Crystal & Symmetry & System & Theory & Remark & Result \\
\hline
pentatungsten trisilicide (W$_{5}$Si$_{3}$) & I4/mcm & vacancy on the Si sublattice (VSi), 4-fold site with point symmetry 422 & r²SCAN + dilute-defect thermodynamics with r²SCAN vibrations & this method missed its lab check on diffusion in compounds & log10 c$_{eq}$ (per lattice site) at 400 °C, stoichiometric composition -7.1; log₁₀ of the thermal-equilibrium defect concentration per lattice site at 400 °C for an 0.2 at.% Si excess -10.9; log₁₀ of the thermal-equilibrium defect concentration per lattice site at 400 °C for an 0.2 at.% W excess -5.6 \\
Al3Li & Pm-3m & Al vacancy & PBEsol + dilute-defect thermodynamics with r²SCAN vibrations & the same calculation in r2SCAN missed its lab check on diffusion in compounds & log10 c$_{eq}$ (per lattice site) at 400 °C, stoichiometric composition -7.4; log₁₀ of the thermal-equilibrium defect concentration per lattice site at 400 °C for an 0.2 at.% Al excess -7.4; log₁₀ of the thermal-equilibrium defect concentration per lattice site at 400 °C for an 0.2 at.% Li excess -7.4 \\
ZrSi & Cmcm & Si vacancy & RPBE + dilute-defect thermodynamics with r²SCAN vibrations & the same calculation in r2SCAN missed its lab check on diffusion in compounds & log10 c$_{eq}$ (per lattice site) at 400 °C, stoichiometric composition -15.2; log₁₀ of the thermal-equilibrium defect concentration per lattice site at 400 °C for an 0.2 at.% Si excess -23.6; log₁₀ of the thermal-equilibrium defect concentration per lattice site at 400 °C for an 0.2 at.% Zr excess -2.4 \\
PtAl & P213 & interstitial Al, in an open site, not as a dumbbell, lowest such form found & PBEsol + dilute-defect thermodynamics with r²SCAN vibrations & not checked against measurements & log10 c$_{eq}$ (per lattice site) at 400 °C, stoichiometric composition -34.5; log₁₀ of the thermal-equilibrium defect concentration per lattice site at 400 °C for an 0.2 at.% Al excess -28.3; log₁₀ of the thermal-equilibrium defect concentration per lattice site at 400 °C for an 0.2 at.% Pt excess -38.8 \\
zirconium trialuminide (Al$_{3}$Zr) & Pm$\bar{3}$m & Zr-on-Al antisite (ZrAl) & PBEsol + dilute-defect thermodynamics with r²SCAN vibrations & not checked against measurements & log10 c$_{eq}$ (per lattice site) at 400 °C, stoichiometric composition -6.3; log₁₀ of the thermal-equilibrium defect concentration per lattice site at 400 °C for an 0.2 at.% Al excess -10.7; log₁₀ of the thermal-equilibrium defect concentration per lattice site at 400 °C for an 0.2 at.% Zr excess -2.7 \\
ruthenium (Ru) & P6$_{3}$/mmc & Ru self-interstitial (Ru$_{i}$), (Ru-Ru)_Ru split interstitial, lowest-energy form found & RPBE + dilute-defect thermodynamics with r²SCAN vibrations & not checked against measurements & lg c$_{d}$ at thermal equilibrium, 400 °C, c$_{d}$ per lattice site -50.5 \\
TiSi2 & Fddd & Ti on Si's site, with a the shortest axis and c the longest & PBEsol + dilute-defect thermodynamics with r²SCAN vibrations & not checked against measurements & log10 c$_{eq}$ (per lattice site) at 400 °C, stoichiometric composition -17.3; log₁₀ of the thermal-equilibrium defect concentration per lattice site at 400 °C for an 0.2 at.% Si excess -32.8; log₁₀ of the thermal-equilibrium defect concentration per lattice site at 400 °C for an 0.2 at.% Ti excess -2.7 \\
Ni2Si & Pnma & Si vacancy & RPBE + dilute-defect thermodynamics with r²SCAN vibrations & the same calculation in r2SCAN missed its lab check on diffusion in compounds & log10 c$_{eq}$ (per lattice site) at 400 °C, stoichiometric composition -7.4; log₁₀ of the thermal-equilibrium defect concentration per lattice site at 400 °C for an 0.2 at.% Ni excess -4.8; log₁₀ of the thermal-equilibrium defect concentration per lattice site at 400 °C for an 0.2 at.% Si excess -15.1 \\
ditantalum silicide (Ta$_{2}$Si) & I4/mcm & Ta-on-Si antisite (TaSi) & r²SCAN + dilute-defect thermodynamics with r²SCAN vibrations & not checked against measurements & log10 c$_{eq}$ (per lattice site) at 400 °C, stoichiometric composition -25.0; log₁₀ of the thermal-equilibrium defect concentration per lattice site at 400 °C for an 0.2 at.% Si excess -41.3; log₁₀ of the thermal-equilibrium defect concentration per lattice site at 400 °C for an 0.2 at.% Ta excess -2.7 \\
nickel monoaluminide (NiAl) & Pm$\bar{3}$m & Al-on-Ni antisite (AlNi) & r²SCAN + dilute-defect thermodynamics with r²SCAN vibrations & not checked against measurements & log10 c$_{eq}$ (per lattice site) at 400 °C, stoichiometric composition -14.9; log₁₀ of the thermal-equilibrium defect concentration per lattice site at 400 °C for an 0.2 at.% Al excess -8.8; log₁₀ of the thermal-equilibrium defect concentration per lattice site at 400 °C for an 0.2 at.% Ni excess -17.9 \\
LaAl$_{2}$ & Fd$\bar{3}$m & La_Al–Al_i defect pair, lowest-energy structure identified & RPBE + dilute-defect thermodynamics with r²SCAN vibrations & not checked against measurements & log10 c$_{eq}$ (per lattice site) at 400 °C, stoichiometric composition -26.2; log₁₀ of the thermal-equilibrium defect concentration per lattice site at 400 °C for an 0.2 at.% Al excess -31.6; log₁₀ of the thermal-equilibrium defect concentration per lattice site at 400 °C for an 0.2 at.% La excess -19.8 \\
rhodium aluminide (RhAl) & Pm$\bar{3}$m & Rh self-interstitial (Rh$_{i}$), Rh-Rh dumbbell on the Rh site, approximately along ⟨101⟩ & r²SCAN + dilute-defect thermodynamics with r²SCAN vibrations & not checked against measurements & log10 c$_{eq}$ (per lattice site) at 400 °C, stoichiometric composition -50.0; log₁₀ of the thermal-equilibrium defect concentration per lattice site at 400 °C for an 0.2 at.% Al excess -55.3; log₁₀ of the thermal-equilibrium defect concentration per lattice site at 400 °C for an 0.2 at.% Rh excess -44.7 \\
nickel monosilicide (NiSi) & Pnma & Si-on-Ni antisite (SiNi) & r²SCAN + dilute-defect thermodynamics with r²SCAN vibrations & not checked against measurements & log10 c$_{eq}$ (per lattice site) at 400 °C, stoichiometric composition -15.3; log₁₀ of the thermal-equilibrium defect concentration per lattice site at 400 °C for an 0.2 at.% Ni excess -26.1; log₁₀ of the thermal-equilibrium defect concentration per lattice site at 400 °C for an 0.2 at.% Si excess -2.9 \\
dizirconium silicide (Zr$_{2}$Si) & I4/mcm & Zr-on-Si antisite (ZrSi) & PBEsol + dilute-defect thermodynamics with r²SCAN vibrations & not checked against measurements & log10 c$_{eq}$ (per lattice site) at 400 °C, stoichiometric composition -20.3; log₁₀ of the thermal-equilibrium defect concentration per lattice site at 400 °C for an 0.2 at.% Si excess -35.2; log₁₀ of the thermal-equilibrium defect concentration per lattice site at 400 °C for an 0.2 at.% Zr excess -2.7 \\
PdSi & Pnma & Pd on Si's site & PBEsol + dilute-defect thermodynamics with r²SCAN vibrations & not checked against measurements & log10 c$_{eq}$ (per lattice site) at 400 °C, stoichiometric composition -11.4; log₁₀ of the thermal-equilibrium defect concentration per lattice site at 400 °C for an 0.2 at.% Pd excess -2.8; log₁₀ of the thermal-equilibrium defect concentration per lattice site at 400 °C for an 0.2 at.% Si excess -19.7 \\
vanadium disilicide (VSi$_{2}$) & P6$_{2}$22 & vanadium-on-Si antisite & RPBE + dilute-defect thermodynamics with r²SCAN vibrations & not checked against measurements & log10 c$_{eq}$ (per lattice site) at 400 °C, stoichiometric composition -13.7; log₁₀ of the thermal-equilibrium defect concentration per lattice site at 400 °C for an 0.2 at.% Si excess -29.8; log₁₀ of the thermal-equilibrium defect concentration per lattice site at 400 °C for an 0.2 at.% V excess -2.7 \\
platinum dialuminide (PtAl$_{2}$) & Fm$\bar{3}$m & Al self-interstitial (Al$_{i}$), in an interstitial hole (non-split), lowest formation energy among the sites found & PBEsol + dilute-defect thermodynamics with r²SCAN vibrations & not checked against measurements & log10 c$_{eq}$ (per lattice site) at 400 °C, stoichiometric composition -3.3; log₁₀ of the thermal-equilibrium defect concentration per lattice site at 400 °C for an 0.2 at.% Al excess -2.2; log₁₀ of the thermal-equilibrium defect concentration per lattice site at 400 °C for an 0.2 at.% Pt excess -3.9 \\
titanium trialuminide (Al$_{3}$Ti) & I4/mmm & Ti-on-Al antisite (TiAl), D0_22 structure, Wyckoff multiplicity 4, site symmetry -4m2 & PBEsol + dilute-defect thermodynamics with r²SCAN vibrations & not checked against measurements & log10 c$_{eq}$ (per lattice site) at 400 °C, stoichiometric composition -12.4; log₁₀ of the thermal-equilibrium defect concentration per lattice site at 400 °C for an 0.2 at.% Al excess -19.0; log₁₀ of the thermal-equilibrium defect concentration per lattice site at 400 °C for an 0.2 at.% Ti excess -5.8 \\
cobalt monosilicide (CoSi) & P2$_{1}$3 & Co-on-Si antisite (CoSi) & PBEsol + dilute-defect thermodynamics with r²SCAN vibrations & not checked against measurements; the vibrations' electronic state is unsure & log10 c$_{eq}$ (per lattice site) at 400 °C, stoichiometric composition -9.8; log₁₀ of the thermal-equilibrium defect concentration per lattice site at 400 °C for an 0.2 at.% Co excess -2.7; log₁₀ of the thermal-equilibrium defect concentration per lattice site at 400 °C for an 0.2 at.% Si excess -24.1 \\
tungsten (W) & Im$\bar{3}$m & W self-interstitial (W$_{i}$), tungsten split-interstitial pair centered on an tungsten lattice site, approx. ⟨1-22⟩-oriented & PBEsol + dilute-defect thermodynamics with r²SCAN vibrations & not checked against measurements & lg c$_{d}$ at thermal equilibrium, 400 °C, c$_{d}$ per lattice site -71.2 \\
Al2Sc & Fd-3m & Sc on Al's site paired with interstitial Al, lowest such form found & PBEsol + dilute-defect thermodynamics with r²SCAN vibrations & not checked against measurements & log10 c$_{eq}$ (per lattice site) at 400 °C, stoichiometric composition -28.5; log₁₀ of the thermal-equilibrium defect concentration per lattice site at 400 °C for an 0.2 at.% Al excess -33.1; log₁₀ of the thermal-equilibrium defect concentration per lattice site at 400 °C for an 0.2 at.% Sc excess -23.9 \\
Mo$_{3}$Al$_{8}$ & C2/m & Al self-interstitial (Al$_{i}$), interstitial void site, not a split interstitial, lowest-energy configuration found, cell setting with β = 101° & PBEsol + dilute-defect thermodynamics with r²SCAN vibrations & not checked against measurements & log10 c$_{eq}$ (per lattice site) at 400 °C, stoichiometric composition -25.7; log₁₀ of the thermal-equilibrium defect concentration per lattice site at 400 °C for an 0.2 at.% Al excess -23.0; log₁₀ of the thermal-equilibrium defect concentration per lattice site at 400 °C for an 0.2 at.% Mo excess -28.2 \\
trinickel silicide (Ni$_{3}$Si) & Pm$\bar{3}$m & Si self-interstitial (Si$_{i}$), (Si-Ni)_Ni dumbbell interstitial, axis roughly ∥ ⟨100⟩ & r²SCAN + dilute-defect thermodynamics with r²SCAN vibrations & not checked against measurements; uses lower magnetic states in which it wasn't relaxed & log10 c$_{eq}$ (per lattice site) at 400 °C, stoichiometric composition -28.5; log₁₀ of the thermal-equilibrium defect concentration per lattice site at 400 °C for an 0.2 at.% Ni excess -31.7; log₁₀ of the thermal-equilibrium defect concentration per lattice site at 400 °C for an 0.2 at.% Si excess -25.2 \\
AlPd & P2$_{1}$3 & Pd-on-Al antisite (PdAl) & PBEsol + dilute-defect thermodynamics with r²SCAN vibrations & not checked against measurements & log10 c$_{eq}$ (per lattice site) at 400 °C, stoichiometric composition -11.0; log₁₀ of the thermal-equilibrium defect concentration per lattice site at 400 °C for an 0.2 at.% Al excess -19.4; log₁₀ of the thermal-equilibrium defect concentration per lattice site at 400 °C for an 0.2 at.% Pd excess -2.7 \\
cobalt disilicide (CoSi$_{2}$) & Fm$\bar{3}$m & Si_Co–Co_i defect pair, lowest-energy structure identified & PBEsol + dilute-defect thermodynamics with r²SCAN vibrations & not checked against measurements; the vibrations may not be converged with the k-points & log10 c$_{eq}$ (per lattice site) at 400 °C, stoichiometric composition -11.2; log₁₀ of the thermal-equilibrium defect concentration per lattice site at 400 °C for an 0.2 at.% Co excess -12.9; log₁₀ of the thermal-equilibrium defect concentration per lattice site at 400 °C for an 0.2 at.% Si excess -9.9 \\
zirconium disilicide (ZrSi$_{2}$) & Cmcm & Si self-interstitial (Si$_{i}$), in an interstitial hole (non-split), lowest formation energy among the sites found & RPBE + dilute-defect thermodynamics with r²SCAN vibrations & not checked against measurements & log10 c$_{eq}$ (per lattice site) at 400 °C, stoichiometric composition -19.3; log₁₀ of the thermal-equilibrium defect concentration per lattice site at 400 °C for an 0.2 at.% Si excess -16.8; log₁₀ of the thermal-equilibrium defect concentration per lattice site at 400 °C for an 0.2 at.% Zr excess -24.5 \\
LuAl$_{2}$ & Fd$\bar{3}$m & Al self-interstitial (Al$_{i}$), in an interstitial hole (non-split), lowest formation energy among the sites found & PBEsol + dilute-defect thermodynamics with r²SCAN vibrations & not checked against measurements & log10 c$_{eq}$ (per lattice site) at 400 °C, stoichiometric composition -25.9; log₁₀ of the thermal-equilibrium defect concentration per lattice site at 400 °C for an 0.2 at.% Al excess -23.5; log₁₀ of the thermal-equilibrium defect concentration per lattice site at 400 °C for an 0.2 at.% Lu excess -28.4 \\
scandium trialuminide (Al$_{3}$Sc) & Pm$\bar{3}$m & vacancy on the Sc sublattice (VSc) & PBEsol + dilute-defect thermodynamics with r²SCAN vibrations & the same calculation in r2SCAN missed its lab check on diffusion in compounds & log10 c$_{eq}$ (per lattice site) at 400 °C, stoichiometric composition -10.0; log₁₀ of the thermal-equilibrium defect concentration per lattice site at 400 °C for an 0.2 at.% Al excess -3.1; log₁₀ of the thermal-equilibrium defect concentration per lattice site at 400 °C for an 0.2 at.% Sc excess -16.2 \\
Al$_{3}$Pd$_{2}$ & P$\bar{3}$m1 & vacancy on the Al sublattice (VAl), Wyckoff multiplicity 2, site symmetry 3m. & PBEsol + dilute-defect thermodynamics with r²SCAN vibrations & the same calculation in r2SCAN missed its lab check on diffusion in compounds & log10 c$_{eq}$ (per lattice site) at 400 °C, stoichiometric composition -17.7; log₁₀ of the thermal-equilibrium defect concentration per lattice site at 400 °C for an 0.2 at.% Al excess -18.1; log₁₀ of the thermal-equilibrium defect concentration per lattice site at 400 °C for an 0.2 at.% Pd excess -17.3 \\
AlCu & C2/m & vacancy on the Al sublattice (VAl), site with mult. 2, site symm. 2/m, unit cell with beta = 125° & r²SCAN + dilute-defect thermodynamics with r²SCAN vibrations & this method missed its lab check on diffusion in compounds & log10 c$_{eq}$ (per lattice site) at 400 °C, stoichiometric composition -8.2; log₁₀ of the thermal-equilibrium defect concentration per lattice site at 400 °C for an 0.2 at.% Al excess -8.7; log₁₀ of the thermal-equilibrium defect concentration per lattice site at 400 °C for an 0.2 at.% Cu excess -7.6 \\
ReAl$_{6}$ & Cmcm & Al-on-Re antisite (AlRe) & r²SCAN + dilute-defect thermodynamics with r²SCAN vibrations & not checked against measurements & log10 c$_{eq}$ (per lattice site) at 400 °C, stoichiometric composition -10.9; log₁₀ of the thermal-equilibrium defect concentration per lattice site at 400 °C for an 0.2 at.% Al excess -2.7; log₁₀ of the thermal-equilibrium defect concentration per lattice site at 400 °C for an 0.2 at.% Re excess -20.6 \\
MoAl$_{5}$ & R$\bar{3}$c & Mo-on-Al antisite (MoAl), site symmetry .2, multiplicity 18 & RPBE + dilute-defect thermodynamics with r²SCAN vibrations & not checked against measurements & log10 c$_{eq}$ (per lattice site) at 400 °C, stoichiometric composition -14.7; log₁₀ of the thermal-equilibrium defect concentration per lattice site at 400 °C for an 0.2 at.% Al excess -18.2; log₁₀ of the thermal-equilibrium defect concentration per lattice site at 400 °C for an 0.2 at.% Mo excess -2.9 \\